First-principles data

When the (001) facet of SbP₅ (space group P2₁/m, No. 11) (10.8 Å thick film) is calculated with DFT-PBEsol, the E_vac − EF is 4.78 eV.
When a thin (110)-oriented layer of Pd₂Au₈Ag (slab thickness of about 8 Å, indexed in the ordered cell, Au atoms nearest the surface replaced with Hg) is calculated with vdW-DF-cx, the E_vac − EF is 4.33 eV.
We ran r²SCAN+rVV10 on the (101̄0) facet of Zr₃RhNi₂Ga₃ (space group P6̄2m, No. 189) (17.9 Å thick film) and found that its E_vac − EF is 4.07 eV.
When the (110) surface of ZnSiSb2 (space group I-42d) (6.4 Å film) is calculated with r²SCAN+D4 (remark: doubtful), the E_vac − EF is 4.93 eV.
We ran DFT-r2SCAN on the (010) surface of CoPdAu2Sn4 (space group C2/m) (8.3 Å film) and found that its E_vac − EF is 4.55 eV.
When the (112̄0) facet of BaTiH₄ (space group R3̄m, No. 166) (5.2 Å thick film) is calculated with DFT-PBEsol, the E_vac − EF is 2.00 eV.
When the (010) facet of Ir₂NiCu₂Al₅ (space group Amm2, No. 38) (4.2 Å thick film) is calculated with r²SCAN+rVV10, the E_vac − EF is 4.92 eV.
When the (001) facet of Ti₂Rh₃ (space group I4/mmm, No. 139) (22.4 Å thick film) is calculated with DFT (LDA), the E_vac − EF is 4.68 eV.
When the (010) facet of Nb₂Ni₂GeSi (space group Pmc2₁, No. 26) (7.1 Å thick film) is calculated with DFT-PBEsol, the E_vac − EF is 4.26 eV.
When the (11-20) surface of Y4N3 (space group R-3m) (6.9 Å film) is calculated with DFT-r2SCAN, the E_vac − EF is 3.03 eV.
When the (100) facet of IrNiSi (space group P4/nmm, No. 129) (12.2 Å thick film) is calculated with r²SCAN+rVV10, the E_vac − EF is 5.25 eV.
We ran HISS on the (101̄0) facet of In₃PAs₂ (space group P3̄m1, No. 164) (10.2 Å thick film) and found that its E_vac − EF is 4.69 eV.
When the (101̄0) facet of CoNiGe (space group P6̄2m, No. 189) (17.1 Å thick film) is calculated with r²SCAN+rVV10, the E_vac − EF is 4.74 eV.
We ran DFT-PBEsol on the (110) facet of V₄Fe₅Ga (space group P4/mmm, No. 123) (4.0 Å thick film) (remark: doubtful) and found that its E_vac − EF is 4.69 eV.
When the (010) facet of TaPd₂ (space group Immm, No. 71) (3.8 Å thick film) is calculated with DFT-HSE06, the E_vac − EF is 5.14 eV.
When the (0001) surface of TaZn3 (space group P63/mmc) (6.7 Å film) is calculated with DFT (LDA), the E_vac − EF is 4.63 eV.